V_O near the a-ZrO2/a-SiO2 interface, site in the amorphous ZrO2 film, 4.7 Å off interface 2, CN = 2 (Zr); DFT-r2SCAN (remark: one site in one model; the glass itself may hold the carrier; includes a wider rearrangement of the stack; not converged with the cell's size; an unsure charge correction; a lower structure may be missing; the same calculation in HSE06 missed its lab check); transition level above valence band of amorphous ZrO2 (+2/0): 3.69 eV
interstitial O near the interface of amorphous ZrO2 on amorphous Al2O3, 1.5 Å into the amorphous Al2O3 from interface 1, bonded to 1 Al + 3 Zr at charge +2, bonded to 3 Al + 1 Zr at charge -2; DFT-HSE06 (remark: one site in one model; includes a wider rearrangement of the stack; not converged with the cell's size; this method missed its lab check); transition level above valence band of amorphous ZrO2 (0/-2): 1.52 eV; transition level below conduction band of amorphous ZrO2 (0/-2): 3.55 eV; transition level above valence band of amorphous Al2O3 (0/-2): 1.51 eV; transition level below conduction band of amorphous Al2O3 (0/-2): 3.92 eV